Computed values

Task: estimate the PET-OMat-S (machine-learned potential) result for a neutral Li vacancy in LiAg3 [P63/mmc] (under +3% of biaxial strain in the (0001) plane, 24-atom cell, Ag-rich).
Answer: formation enthalpy 0.78 eV

Q: What does PBEsol give for a neutral Cu interstitial in CaF2 [Fm-3m] (24-atom cell, Ca-rich)?
A: The formation enthalpy is 5.40 eV.